Relaxed structures from a DFT study of F on O's site next to Y on Hf's site in HfSiO4 (I41/amd)

They can include metastable forms and reference structures, such as a clean host or a free molecule. Learned potentials proposed many of the starting structures, and made any amorphous part.

A periodic cell (FHf29O119Si30Y, charge +1, net moment 1 μB), relaxed in HSE06:
180
Lattice="9.8859 3.2953 8.9375 3.2953 -9.8859 -8.9375 -3.2953 9.8859 -8.9375" pbc="T T T"
O 0 1.22 -15.981
Si 0.002 0.015 -14.897
O 1.207 -3.272 -14.471
O 1.217 0.037 -13.824
Hf 3.295 0.002 -13.407
Si -0.004 3.325 -13.412
O 3.293 -2.077 -12.985
O 3.31 2.084 -12.987
O 0.004 2.119 -12.333
O -0.003 4.53 -12.334
Si 3.293 -3.293 -11.914
Hf 0.009 0.069 -11.927
Si 3.316 3.298 -11.913
O 2.089 0.018 -11.503
O 4.517 -0.005 -11.501
O -2.102 6.601 -11.508
O 4.553 3.315 -10.855
O 2.081 -3.284 -10.832
O 4.507 -3.303 -10.841
O 2.106 3.301 -10.837
Si 3.346 -6.59 -10.424
Si 3.301 0.004 -10.428
Hf 0.004 3.327 -10.427
Hf 6.59 3.184 -10.319
O 6.591 -1.247 -10.011
O 6.592 1.162 -9.985
O 0.011 1.254 -10.012
O -0.022 5.389 -10.008
O 3.295 -1.209 -9.353
O 3.313 1.219 -9.354
O 3.317 -7.805 -9.349
O 3.317 -5.381 -9.339
O 3.264 5.372 -9.344
Hf 3.308 -3.292 -8.937
Si 6.592 -0.058 -8.915
Si 0.01 0.052 -8.932
Hf 3.279 3.295 -8.928
Si -0.021 6.6 -8.933
O 1.206 -3.286 -8.539
O 5.379 -3.307 -8.527
O 1.214 3.307 -8.527
O 5.381 3.25 -8.497
O 7.799 3.254 -8.498
O 5.388 -6.605 -7.864
O 1.223 0.014 -7.864
O 5.377 -0.025 -7.851
O 5.357 6.526 -7.868
O -1.227 6.596 -7.853
O 1.195 6.597 -7.86
O 7.803 -0.03 -7.846
Hf 3.321 -6.587 -7.452
Si 6.589 -3.308 -7.446
Hf 3.304 -0.002 -7.447
Si 0.002 3.3 -7.446
Si 6.591 3.27 -7.411
Hf 3.258 6.579 -7.446
O 3.282 -4.507 -7.037
O 3.289 -2.084 -7.041
O 3.291 2.077 -7.035
O 9.891 2.091 -7.027
O 3.296 4.499 -7.034
O 6.568 -4.526 -6.379
O 6.571 -2.092 -6.374
O 0.024 2.078 -6.382
O 0.017 4.515 -6.375
O 6.588 4.506 -6.37
O -0.002 8.675 -6.366
O 6.596 2.066 -6.343
Hf 6.577 -6.595 -5.962
Si 3.289 -3.294 -5.96
Hf 0.026 0.004 -5.964
Si 3.297 3.287 -5.956
Hf -0.011 6.591 -5.953
Hf 6.591 -0.02 -5.941
Hf 6.586 6.589 -5.923
O 4.506 -6.579 -5.549
O 2.085 -0.008 -5.544
O 4.509 -0.001 -5.541
O 8.674 0.022 -5.532
O 2.078 6.582 -5.546
O 4.506 6.583 -5.547
O 8.67 6.607 -5.549
O 8.635 -3.312 -4.975
O 2.07 -3.292 -4.89
O 4.499 -3.292 -4.886
O 2.087 3.289 -4.882
O 4.516 3.288 -4.888
O 8.673 3.332 -4.889
O 2.089 9.885 -4.883
Hf 6.582 -3.298 -4.47
Si 3.297 -0.002 -4.467
Si 9.884 0.077 -4.457
Hf 0.003 3.303 -4.471
Hf 6.596 3.287 -4.457
Si 3.293 6.571 -4.473
O 6.61 -5.38 -4.057
O 6.588 -1.214 -4.053
O -0.019 1.212 -4.06
O -0.003 5.385 -4.056
O 6.592 5.383 -4.053
O 6.584 7.805 -4.055
O 6.597 1.21 -4.038
F 9.892 -5.465 -3.558
O 3.284 -1.21 -3.39
O 3.295 1.207 -3.391
O 9.886 1.312 -3.403
O 3.301 5.365 -3.395
O 3.293 7.784 -3.398
O 9.884 -1.067 -3.319
Hf 3.274 -3.283 -2.981
Y 9.883 -3.215 -3.042
Si 6.59 -0.007 -2.971
Hf 3.309 3.284 -2.985
Si 6.591 6.594 -2.974
Hf 3.293 9.826 -2.976
O 5.323 -3.299 -2.555
O 7.732 -3.279 -2.556
O 12.034 -3.272 -2.559
O 1.262 3.29 -2.557
O 5.39 3.288 -2.572
O 7.816 3.307 -2.569
O 5.364 9.886 -2.564
O 1.187 0.001 -1.898
O 5.376 -0.013 -1.897
O 7.803 0 -1.89
O 5.378 6.59 -1.903
O 7.807 6.6 -1.905
Si 6.534 -3.299 -1.484
Hf 3.287 -0.002 -1.492
Hf 9.886 0.14 -1.498
Si 6.601 3.294 -1.501
Hf 3.297 6.559 -1.486
Si 6.577 9.893 -1.488
O 9.883 -4.591 -1.076
O 3.27 -2.073 -1.069
O 3.311 2.069 -1.074
O 9.892 2.14 -1.077
O 3.309 4.495 -1.074
O 9.882 -2.059 -0.888
O 6.565 -2.091 -0.4
O 6.602 2.081 -0.422
O 6.595 4.505 -0.428
O 6.585 8.68 -0.419
O 6.569 11.107 -0.413
Hf 0.014 0.004 0.009
Hf 6.575 -0.01 0
Si 3.307 3.282 -0.002
Hf 6.592 6.597 -0.008
Si 9.881 -3.463 0.052
O 2.081 0.001 0.416
O 4.505 -0.004 0.417
O 8.676 0.013 0.4
O 4.507 6.577 0.416
O 8.676 6.597 0.414
O 11.11 -3.357 1.068
O 4.515 3.289 1.074
O 8.682 3.316 1.072
Hf 6.595 3.293 1.442
Si 3.293 -0.002 1.493
Si 9.885 -0.007 1.486
Hf 6.586 9.886 1.496
O 6.599 -1.225 1.901
O 6.593 1.204 1.897
O 6.593 5.356 1.874
O 6.589 7.802 1.875
O 9.879 -1.231 2.546
O 3.295 1.213 2.566
O 9.889 1.206 2.56
Si 6.589 6.58 2.939
Si 6.592 -0.013 2.972
O 5.372 3.239 3.381
O 7.818 3.234 3.378
O 7.838 6.577 3.962
O 7.801 -0.002 4.054
Si 6.595 3.106 4.384
Hf 9.884 0.006 4.47
O 9.872 2.084 4.885
O 6.591 2.059 5.581
Si 9.864 3.299 5.96
O 8.627 3.317 7.017

A periodic cell (FHf29O119Si30Y), relaxed in HSE06:
180
Lattice="9.8859 3.2953 8.9375 3.2953 -9.8859 -8.9375 -3.2953 9.8859 -8.9375" pbc="T T T"
O -0.002 1.219 -15.98
Si 0.003 0.015 -14.895
O 1.212 -3.261 -14.488
O 1.219 0.034 -13.826
Hf 3.292 0 -13.407
Si -0.007 3.309 -13.408
O 3.296 -2.077 -12.989
O 3.31 2.079 -12.986
O 0.003 2.104 -12.327
O -0.004 4.518 -12.331
Si 3.294 -3.293 -11.917
Hf 0.008 0.034 -11.911
Si 3.312 3.296 -11.915
O 2.092 0.013 -11.502
O 4.517 -0.002 -11.499
O -2.101 6.598 -11.507
O 4.547 3.322 -10.856
O 2.089 -3.281 -10.832
O 4.512 -3.301 -10.846
O 2.102 3.296 -10.837
Si 3.344 -6.593 -10.43
Si 3.302 0.004 -10.426
Hf 0 3.308 -10.428
Hf 6.589 3.238 -10.31
O 6.588 -1.233 -10.012
O 0.009 1.229 -10.006
O 6.59 1.184 -9.989
O -0.021 5.379 -10.008
O 3.31 1.22 -9.355
O 3.312 -7.804 -9.348
O 3.31 -5.381 -9.349
O 3.303 -1.207 -9.35
O 3.269 5.373 -9.344
Hf 3.307 -9.877 -8.927
Hf 3.293 -3.295 -8.939
Si 0.007 0.01 -8.937
Si 6.591 -0.037 -8.921
Hf 3.28 3.298 -8.929
Si -0.011 6.594 -8.936
O 1.217 -3.268 -8.513
O 5.376 -3.303 -8.531
O 1.212 3.3 -8.53
O 5.378 3.251 -8.494
O 7.801 3.254 -8.495
O 5.378 -6.602 -7.866
O 1.221 0 -7.862
O 5.378 -0.014 -7.853
O 7.804 -0.022 -7.854
O -1.22 6.593 -7.859
O 1.206 6.596 -7.864
Hf 3.285 -6.586 -7.456
Hf 3.293 6.584 -7.451
Si 6.585 -3.303 -7.448
Hf 3.302 -0.004 -7.447
Si 0.001 3.296 -7.448
Si 6.59 3.276 -7.412
O 3.288 -4.507 -7.036
O 3.3 -2.081 -7.034
O 3.287 2.077 -7.034
O 9.894 2.094 -7.031
O 3.297 4.499 -7.035
O 6.566 -4.523 -6.384
O 6.569 -2.086 -6.379
O 0.023 2.074 -6.385
O 0.017 4.514 -6.382
O 6.587 4.498 -6.361
O 0.003 8.675 -6.37
O 6.594 2.066 -6.347
Hf 6.564 -6.593 -5.966
Si 3.293 -3.294 -5.96
Hf 0.025 0.002 -5.963
Si 3.295 3.288 -5.956
Hf -0.002 6.589 -5.96
Hf 6.586 6.589 -5.963
Hf 6.594 -0.016 -5.945
O 4.5 -6.59 -5.548
O 2.087 -0.008 -5.544
O 4.509 0.001 -5.54
O 8.676 0.033 -5.549
O 2.082 6.586 -5.547
O 4.507 6.587 -5.544
O 8.667 6.599 -5.543
O 8.632 -3.308 -4.974
O 2.073 -3.292 -4.89
O 4.5 -3.296 -4.882
O 2.086 3.292 -4.881
O 4.514 3.287 -4.888
O 8.673 3.324 -4.888
O 2.085 9.89 -4.88
Hf 6.589 -3.301 -4.467
Si 3.297 -0.002 -4.466
Si 9.888 0.088 -4.472
Hf -0.004 3.298 -4.468
Hf 6.598 3.293 -4.459
Si 3.294 6.579 -4.472
O 6.59 -5.39 -4.066
O 6.589 -1.212 -4.056
O -0.003 1.204 -4.067
O 0 5.386 -4.061
O 6.589 5.38 -4.054
O 6.583 7.807 -4.056
O 6.595 1.211 -4.041
F 9.887 -5.448 -3.551
O 3.282 -1.211 -3.39
O 9.886 -1.072 -3.364
O 3.295 1.208 -3.391
O 9.889 1.307 -3.414
O 3.303 5.371 -3.394
O 3.293 7.793 -3.397
Hf 3.274 -3.291 -2.982
Y 9.883 -3.19 -2.986
Si 6.591 -0.004 -2.972
Hf 3.309 3.288 -2.985
Si 6.589 6.594 -2.981
Hf 3.292 9.844 -2.973
O 7.704 -3.317 -2.59
O 12.062 -3.309 -2.593
O 5.388 3.289 -2.571
O 7.811 3.305 -2.567
O 5.363 9.887 -2.562
O 5.308 -3.295 -2.545
O 1.276 3.294 -2.547
O 1.189 0.003 -1.896
O 5.373 -0.011 -1.902
O 7.797 0.006 -1.89
O 5.377 6.593 -1.904
O 7.803 6.596 -1.906
Si 6.536 -3.302 -1.49
Hf 3.292 -0.003 -1.49
Hf 9.887 0.016 -1.478
Si 6.598 3.294 -1.499
Hf 3.294 6.568 -1.486
Si 6.578 9.894 -1.489
O 3.268 -2.077 -1.07
O 3.312 2.072 -1.072
O 9.89 2.098 -1.075
O 3.313 4.5 -1.073
O 9.883 -4.572 -1.04
O 9.882 -2.041 -0.978
O 6.573 -2.09 -0.409
O 6.591 2.084 -0.418
O 6.592 4.506 -0.427
O 6.587 8.68 -0.42
O 6.573 11.109 -0.416
Si 9.881 -3.322 0.001
Hf 6.591 -0.01 -0.002
Si 3.299 3.286 -0.001
Hf 6.59 6.598 -0.007
O 2.083 0.002 0.416
O 4.508 -0.004 0.414
O 8.665 0.031 0.427
O 4.505 6.584 0.415
O 8.675 6.59 0.411
O 8.668 -3.33 1.085
O 11.095 -3.327 1.085
O 4.509 3.293 1.076
O 8.679 3.302 1.073
Hf 6.592 3.296 1.445
Si 3.298 -0.001 1.491
Si 9.885 0.007 1.491
Hf 6.591 9.888 1.492
O 6.593 -1.218 1.903
O 6.582 1.213 1.905
O 6.59 5.362 1.876
O 6.59 7.804 1.876
O 9.878 -1.213 2.56
O 3.296 1.213 2.564
O 9.888 1.214 2.575
Si 6.589 6.584 2.949
Si 6.588 -0.007 2.974
O 7.814 3.248 3.382
O 5.366 3.252 3.384
O 7.841 6.579 3.964
O 7.796 0.007 4.057
Si 6.59 3.124 4.388
Hf 9.883 0.001 4.467
O 9.871 2.081 4.893
O 6.588 2.074 5.582
Si 9.867 3.299 5.961
O 8.63 3.325 7.019

A periodic cell (FHf29O119Si30Y, charge +1, net moment 1 μB), relaxed in DD-r2SCAN (26.9% exact exchange):
180
Lattice="9.8282 3.2761 8.9057 3.2761 -9.8282 -8.9057 -3.2761 9.8282 -8.9057" pbc="T T T"
O 0.001 1.213 -15.92
Si 0.002 0.014 -14.844
O 1.202 -3.257 -14.413
O 1.211 0.037 -13.778
Hf 3.276 0 -13.359
Si -0.004 3.306 -13.365
O 3.273 -2.065 -12.934
O 3.29 2.068 -12.937
O 0.004 2.107 -12.293
O -0.002 4.506 -12.293
Si 3.273 -3.277 -11.871
Hf 0.009 0.071 -11.886
Si 3.296 3.277 -11.871
O 2.074 0.017 -11.457
O 4.492 -0.007 -11.455
O -2.088 6.562 -11.463
O 2.065 -3.267 -10.798
O 4.481 -3.286 -10.805
O 2.091 3.28 -10.802
O 4.528 3.295 -10.823
Si 3.325 -6.554 -10.388
Si 3.282 0.003 -10.39
Hf 0.004 3.309 -10.39
Hf 6.552 3.16 -10.288
O 6.552 -1.245 -9.972
O 0.011 1.251 -9.973
O -0.023 5.356 -9.968
O 6.554 1.152 -9.946
O 3.297 -7.763 -9.32
O 3.29 -5.349 -9.311
O 3.275 -1.205 -9.324
O 3.295 1.212 -9.325
O 3.245 5.337 -9.315
Hf 3.286 -3.274 -8.904
Si 6.554 -0.061 -8.883
Si 0.01 0.057 -8.899
Hf 3.261 3.274 -8.896
Si -0.021 6.562 -8.901
O 1.199 -3.267 -8.508
O 5.345 -3.29 -8.492
O 5.349 3.23 -8.464
O 7.755 3.234 -8.465
O 1.208 3.288 -8.493
O 5.354 -6.568 -7.84
O 1.218 0.015 -7.84
O 5.345 -0.028 -7.827
O 7.759 -0.033 -7.821
O 5.322 6.482 -7.842
O -1.221 6.557 -7.827
O 1.19 6.559 -7.836
Hf 3.3 -6.551 -7.425
Si 6.55 -3.291 -7.419
Hf 3.285 -0.003 -7.42
Si 6.552 3.247 -7.386
Si 0.001 3.28 -7.42
Hf 3.24 6.538 -7.418
O 3.262 -4.484 -7.008
O 3.27 -2.071 -7.011
O 3.272 2.062 -7.006
O 9.833 2.075 -6.997
O 3.277 4.473 -7.005
O 6.528 -4.503 -6.36
O 6.532 -2.081 -6.355
O 0.025 2.063 -6.364
O 0.017 4.489 -6.355
O 6.55 4.477 -6.352
O 6.558 2.048 -6.325
O -0.002 8.621 -6.347
Hf 6.538 -6.558 -5.94
Si 3.269 -3.275 -5.939
Hf 0.026 0.002 -5.942
Hf 6.553 -0.023 -5.919
Si 3.278 3.266 -5.935
Hf 6.548 6.548 -5.901
Hf -0.011 6.551 -5.931
O 4.481 -6.542 -5.526
O 2.072 -0.009 -5.521
O 4.484 -0.002 -5.517
O 8.622 0.018 -5.507
O 2.064 6.542 -5.523
O 4.48 6.543 -5.523
O 8.618 6.568 -5.525
O 8.583 -3.299 -4.964
O 2.056 -3.274 -4.876
O 4.474 -3.274 -4.872
O 2.074 3.268 -4.867
O 4.491 3.266 -4.874
O 8.621 3.311 -4.875
O 2.074 9.825 -4.869
Hf 6.542 -3.281 -4.453
Si 3.278 -0.003 -4.451
Hf 0.005 3.281 -4.454
Si 3.273 6.529 -4.457
Si 9.826 0.072 -4.439
Hf 6.558 3.266 -4.442
O 6.569 -5.35 -4.039
O 6.549 -1.211 -4.035
O -0.016 1.204 -4.042
O 6.559 1.202 -4.018
O -0.002 5.349 -4.038
O 6.554 5.348 -4.035
O 6.545 7.759 -4.038
F 9.834 -5.44 -3.538
O 3.265 -1.206 -3.382
O 3.276 1.2 -3.383
O 9.828 1.305 -3.395
O 3.281 5.329 -3.386
O 3.272 7.736 -3.389
O 9.826 -1.064 -3.305
Hf 3.254 -3.264 -2.97
Y 9.825 -3.209 -3.04
Si 6.552 -0.01 -2.96
Hf 3.291 3.263 -2.974
Si 6.552 6.554 -2.964
Hf 3.274 9.765 -2.965
O 5.358 3.266 -2.559
O 7.773 3.287 -2.556
O 5.33 9.826 -2.551
O 5.29 -3.281 -2.541
O 7.689 -3.261 -2.543
O 11.962 -3.253 -2.546
O 1.256 3.269 -2.543
O 1.182 -0.001 -1.894
O 5.345 -0.015 -1.893
O 7.761 -0.003 -1.888
O 5.344 6.549 -1.901
O 7.762 6.561 -1.903
Si 6.497 -3.282 -1.479
Hf 3.269 -0.004 -1.486
Hf 9.828 0.154 -1.494
Si 6.563 3.273 -1.495
Hf 3.276 6.518 -1.48
Si 6.539 9.834 -1.483
O 9.825 -4.571 -1.072
O 3.25 -2.06 -1.061
O 3.293 2.054 -1.065
O 9.834 2.133 -1.071
O 3.29 4.467 -1.066
O 9.824 -2.05 -0.876
O 6.534 -2.078 -0.403
O 6.564 2.066 -0.425
O 6.557 4.479 -0.432
O 6.547 8.626 -0.421
O 6.529 11.043 -0.415
Hf 0.014 0.003 0.009
Hf 6.54 -0.01 0.001
Si 3.288 3.26 -0.002
Hf 6.554 6.557 -0.01
Si 9.823 -3.472 0.067
O 2.067 -0.001 0.419
O 4.481 -0.007 0.42
O 8.624 0.014 0.4
O 4.482 6.536 0.419
O 8.623 6.558 0.417
O 11.048 -3.343 1.063
O 4.49 3.268 1.068
O 8.629 3.297 1.064
Hf 6.556 3.272 1.437
Si 3.275 -0.003 1.488
Si 9.827 -0.007 1.478
Hf 6.548 9.827 1.492
O 6.562 -1.22 1.898
O 6.554 1.198 1.897
O 6.554 5.321 1.869
O 6.55 7.756 1.872
O 9.82 -1.227 2.53
O 9.831 1.2 2.547
O 3.277 1.206 2.553
Si 6.551 6.538 2.925
Si 6.554 -0.015 2.962
O 5.339 3.222 3.376
O 7.774 3.216 3.372
O 7.794 6.532 3.941
O 7.757 -0.004 4.036
Si 6.557 3.086 4.37
Hf 9.826 0.004 4.452
O 9.815 2.068 4.872
O 6.553 2.041 5.558
Si 9.808 3.278 5.938
O 8.575 3.296 6.986

A periodic cell (FHf29O119Si30Y), relaxed in DD-r2SCAN (26.9% exact exchange):
180
Lattice="9.8282 3.2761 8.9057 3.2761 -9.8282 -8.9057 -3.2761 9.8282 -8.9057" pbc="T T T"
O -0.003 1.213 -15.918
Si 0.003 0.014 -14.841
O 1.207 -3.243 -14.432
O 1.214 0.034 -13.78
Hf 3.273 -0.001 -13.358
Si -0.007 3.289 -13.36
O 3.277 -2.064 -12.938
O 3.29 2.065 -12.935
O 0.003 2.09 -12.286
O -0.005 4.493 -12.291
Si 3.275 -3.274 -11.874
Hf 0.008 0.034 -11.867
Si 3.291 3.277 -11.873
O 2.078 0.013 -11.456
O 4.491 -0.003 -11.454
O -2.088 6.559 -11.462
O 2.075 -3.261 -10.797
O 4.487 -3.282 -10.811
O 2.088 3.276 -10.801
O 4.522 3.305 -10.823
Si 3.325 -6.555 -10.392
Si 3.282 0.003 -10.388
Hf 0.001 3.289 -10.39
Hf 6.551 3.218 -10.277
O 6.55 -1.228 -9.973
O 0.009 1.223 -9.966
O 6.551 1.177 -9.95
O -0.021 5.346 -9.968
O 3.293 -7.761 -9.318
O 3.29 -5.348 -9.319
O 3.284 -1.202 -9.32
O 3.291 1.215 -9.325
O 3.249 5.339 -9.314
Hf 3.287 -9.82 -8.895
Hf 3.274 -3.276 -8.907
Si 0.007 0.009 -8.905
Si 6.552 -0.037 -8.89
Hf 3.262 3.279 -8.896
Si -0.011 6.555 -8.904
O 5.343 -3.284 -8.496
O 1.212 -3.248 -8.478
O 5.345 3.231 -8.461
O 7.757 3.235 -8.462
O 1.207 3.281 -8.495
O 5.345 -6.564 -7.842
O 1.215 0 -7.838
O 5.345 -0.014 -7.829
O 7.76 -0.022 -7.83
O -1.215 6.554 -7.834
O 1.2 6.558 -7.84
Hf 3.266 -6.548 -7.429
Si 6.546 -3.284 -7.421
Hf 3.283 -0.004 -7.42
Si 0.001 3.276 -7.422
Si 6.551 3.256 -7.387
Hf 3.273 6.545 -7.423
O 3.269 -4.482 -7.006
O 3.281 -2.068 -7.005
O 3.268 2.063 -7.005
O 9.836 2.08 -7.002
O 3.278 4.475 -7.005
O 6.526 -4.499 -6.365
O 6.53 -2.073 -6.36
O 0.024 2.06 -6.366
O 0.017 4.488 -6.362
O 0.003 8.623 -6.35
O 6.556 2.052 -6.329
O 6.549 4.473 -6.343
Hf 6.526 -6.555 -5.944
Si 3.273 -3.275 -5.938
Hf 0.024 0.001 -5.941
Hf 6.555 -0.016 -5.923
Si 3.276 3.269 -5.934
Hf 6.548 6.549 -5.941
Hf -0.002 6.55 -5.938
O 4.475 -6.553 -5.524
O 2.074 -0.008 -5.521
O 4.485 0.001 -5.516
O 8.624 0.033 -5.525
O 2.068 6.547 -5.523
O 4.482 6.548 -5.52
O 8.614 6.56 -5.519
O 8.58 -3.294 -4.96
O 2.059 -3.274 -4.876
O 4.474 -3.277 -4.868
O 2.073 3.272 -4.867
O 4.49 3.267 -4.875
O 8.621 3.305 -4.874
O 2.071 9.832 -4.866
Hf 6.548 -3.282 -4.45
Si 3.278 -0.003 -4.45
Si 9.83 0.086 -4.456
Hf -0.002 3.278 -4.451
Si 3.275 6.54 -4.456
Hf 6.56 3.273 -4.444
O 6.548 -5.357 -4.048
O 6.551 -1.207 -4.037
O 0 1.198 -4.049
O 6.557 1.205 -4.023
O 6.55 5.346 -4.036
O 0 5.352 -4.042
O 6.544 7.763 -4.037
F 9.83 -5.419 -3.53
O 3.263 -1.206 -3.382
O 9.828 -1.068 -3.356
O 3.276 1.202 -3.382
O 9.831 1.3 -3.406
O 3.284 5.337 -3.385
O 3.273 7.748 -3.388
Hf 3.254 -3.272 -2.971
Y 9.825 -3.179 -2.975
Si 6.552 -0.005 -2.962
Hf 3.292 3.269 -2.974
Si 6.551 6.555 -2.971
Hf 3.273 9.786 -2.962
O 7.658 -3.301 -2.577
O 11.992 -3.292 -2.58
O 5.355 3.269 -2.558
O 7.768 3.285 -2.553
O 5.275 -3.276 -2.531
O 1.271 3.275 -2.533
O 5.329 9.829 -2.548
O 1.184 0.002 -1.892
O 5.34 -0.012 -1.899
O 7.753 0.007 -1.887
O 5.344 6.554 -1.901
O 7.759 6.557 -1.903
Si 6.497 -3.284 -1.484
Hf 3.272 -0.003 -1.485
Hf 9.829 0.015 -1.474
Si 6.56 3.274 -1.493
Hf 3.275 6.529 -1.481
Si 6.539 9.836 -1.484
O 3.248 -2.064 -1.062
O 3.294 2.058 -1.063
O 9.832 2.084 -1.067
O 3.295 4.475 -1.064
O 9.825 -4.547 -1.031
O 9.824 -2.028 -0.97
O 6.535 -2.077 -0.411
O 6.553 2.07 -0.42
O 6.554 4.481 -0.429
O 6.548 8.628 -0.422
O 6.534 11.046 -0.418
Si 9.823 -3.303 0.002
Hf 6.553 -0.01 -0.001
Si 3.28 3.266 0
Hf 6.551 6.559 -0.007
O 2.069 0.002 0.419
O 4.483 -0.005 0.417
O 8.612 0.032 0.429
O 4.48 6.545 0.418
O 8.622 6.551 0.415
O 8.615 -3.311 1.078
O 11.032 -3.308 1.078
O 4.484 3.273 1.07
O 8.627 3.282 1.066
Hf 6.553 3.277 1.441
Si 3.279 -0.001 1.486
Si 9.827 0.006 1.486
Hf 6.552 9.83 1.487
O 6.555 -1.213 1.9
O 6.543 1.208 1.904
O 6.552 5.329 1.873
O 6.552 7.759 1.875
O 9.82 -1.208 2.547
O 3.278 1.207 2.552
O 9.829 1.209 2.563
Si 6.55 6.544 2.939
Si 6.549 -0.007 2.964
O 5.333 3.238 3.38
O 7.77 3.233 3.378
O 7.796 6.535 3.946
O 7.752 0.007 4.039
Si 6.551 3.109 4.376
Hf 9.825 0 4.451
O 9.813 2.066 4.88
O 6.55 2.06 5.559
Si 9.811 3.28 5.94
O 8.578 3.307 6.988

A periodic cell (FHf29O119Si30Y), relaxed in r2SCAN:
180
Lattice="9.8719 3.2906 8.956 3.2906 -9.8719 -8.956 -3.2906 9.8719 -8.956" pbc="T T T"
O -0.003 1.221 -16.01
Si 0.002 0.015 -14.925
O 1.214 -3.258 -14.515
O 1.221 0.034 -13.856
Hf 3.287 -0.001 -13.434
Si -0.007 3.304 -13.436
O 3.291 -2.071 -13.013
O 3.304 2.072 -13.01
O 0.003 2.097 -12.354
O -0.005 4.515 -12.359
Si 3.289 -3.289 -11.941
Hf 0.008 0.034 -11.934
Si 3.305 3.291 -11.94
O 2.085 0.012 -11.523
O 4.513 -0.003 -11.52
O -2.095 6.588 -11.528
O 2.082 -3.276 -10.856
O 4.509 -3.297 -10.87
O 2.095 3.291 -10.861
O 4.544 3.319 -10.882
Si 3.341 -6.584 -10.451
Si 3.297 0.003 -10.447
Hf 0 3.303 -10.449
Hf 6.58 3.234 -10.335
O 6.579 -1.236 -10.031
O 0.009 1.23 -10.024
O 6.58 1.185 -10.008
O -0.022 5.368 -10.026
O 3.308 -7.797 -9.369
O 3.304 -5.369 -9.37
O 3.299 -1.21 -9.371
O 3.305 1.222 -9.376
O 3.263 5.361 -9.365
Hf 3.288 -3.291 -8.957
Si 0.007 0.009 -8.955
Si -0.011 6.584 -8.954
Hf 3.302 -9.863 -8.945
Si 6.581 -0.037 -8.94
Hf 3.276 3.294 -8.947
O 1.219 -3.263 -8.527
O 5.365 -3.298 -8.546
O 5.366 3.246 -8.511
O 7.794 3.25 -8.512
O 1.214 3.295 -8.545
O 5.366 -6.593 -7.884
O 1.223 -0.001 -7.88
O 5.366 -0.014 -7.871
O 7.796 -0.022 -7.872
O -1.222 6.583 -7.877
O 1.207 6.587 -7.883
Hf 3.281 -6.577 -7.471
Si 6.575 -3.299 -7.463
Hf 3.297 -0.004 -7.462
Si 0 3.291 -7.464
Hf 3.288 6.575 -7.465
Si 6.58 3.271 -7.429
O 3.284 -4.504 -7.048
O 3.296 -2.075 -7.046
O 3.282 2.07 -7.046
O 9.88 2.087 -7.043
O 3.292 4.497 -7.047
O 6.555 -4.521 -6.399
O 6.559 -2.08 -6.394
O 0.023 2.067 -6.401
O 6.585 2.059 -6.363
O 0.017 4.511 -6.397
O 6.577 4.495 -6.377
O 0.002 8.659 -6.384
Hf 6.555 -6.584 -5.978
Si 3.288 -3.29 -5.972
Hf 0.025 0.001 -5.975
Hf 6.584 -0.016 -5.957
Si 3.29 3.283 -5.968
Hf -0.002 6.579 -5.972
Hf 6.577 6.579 -5.975
O 4.496 -6.582 -5.557
O 2.081 -0.009 -5.554
O 8.66 0.032 -5.558
O 2.075 6.577 -5.556
O 4.504 6.577 -5.553
O 8.65 6.589 -5.552
O 4.507 0.001 -5.549
O 8.616 -3.307 -4.986
O 2.066 -3.288 -4.902
O 4.497 -3.291 -4.893
O 2.08 3.287 -4.892
O 4.512 3.282 -4.9
O 8.657 3.32 -4.9
O 2.078 9.875 -4.892
Hf 6.578 -3.296 -4.475
Si 3.293 -0.003 -4.475
Si 9.874 0.087 -4.481
Hf -0.003 3.293 -4.477
Hf 6.589 3.288 -4.469
Si 3.289 6.568 -4.481
O 6.576 -5.379 -4.073
O 6.58 -1.214 -4.062
O 0.001 1.205 -4.073
O 0 5.373 -4.067
O 6.579 5.368 -4.06
O 6.574 7.799 -4.062
O 6.587 1.213 -4.048
F 9.874 -5.441 -3.547
O 3.277 -1.214 -3.399
O 9.871 -1.073 -3.373
O 3.291 1.209 -3.4
O 9.875 1.309 -3.424
O 3.298 5.359 -3.403
O 3.288 7.784 -3.406
Hf 3.268 -3.286 -2.988
Y 9.869 -3.192 -2.992
Si 6.582 -0.005 -2.978
Hf 3.307 3.283 -2.991
Si 6.58 6.584 -2.987
Hf 3.287 9.829 -2.979
O 7.693 -3.316 -2.593
O 12.045 -3.307 -2.596
O 5.377 3.284 -2.574
O 7.804 3.3 -2.569
O 5.351 9.873 -2.564
O 5.295 -3.29 -2.546
O 1.28 3.29 -2.548
O 1.192 0.003 -1.901
O 5.362 -0.012 -1.908
O 7.79 0.007 -1.895
O 5.366 6.583 -1.91
O 7.796 6.586 -1.912
Si 6.525 -3.298 -1.493
Hf 3.287 -0.003 -1.493
Hf 9.873 0.015 -1.482
Si 6.589 3.288 -1.501
Hf 3.29 6.558 -1.489
Si 6.569 9.879 -1.492
O 3.262 -2.071 -1.07
O 3.308 2.065 -1.071
O 9.876 2.091 -1.075
O 3.31 4.497 -1.072
O 9.869 -4.568 -1.039
O 9.868 -2.034 -0.978
O 6.565 -2.084 -0.412
O 6.581 2.077 -0.42
O 6.583 4.503 -0.429
O 6.577 8.664 -0.422
O 6.563 11.097 -0.418
Si 9.867 -3.317 0.002
Hf 6.582 -0.01 -0.001
Si 3.295 3.281 0
Hf 6.581 6.588 -0.007
O 2.076 0.002 0.42
O 4.505 -0.005 0.417
O 8.649 0.032 0.43
O 4.503 6.575 0.419
O 8.658 6.58 0.415
O 8.651 -3.325 1.086
O 11.083 -3.322 1.086
O 4.506 3.287 1.077
O 8.663 3.296 1.074
Hf 6.582 3.292 1.449
Si 3.294 -0.001 1.494
Si 9.87 0.007 1.495
Hf 6.581 9.873 1.496
O 6.584 -1.22 1.909
O 6.572 1.215 1.912
O 6.581 5.35 1.882
O 6.581 7.796 1.884
O 9.864 -1.216 2.563
O 3.293 1.215 2.568
O 9.873 1.216 2.579
Si 6.579 -0.007 2.981
Si 6.579 6.573 2.955
O 7.807 3.248 3.394
O 5.354 3.253 3.396
O 7.833 6.565 3.97
O 7.789 0.006 4.063
Si 6.58 3.12 4.4
Hf 9.868 0 4.476
O 9.857 2.073 4.906
O 6.579 2.065 5.591
Si 9.854 3.295 5.974
O 8.615 3.321 7.03
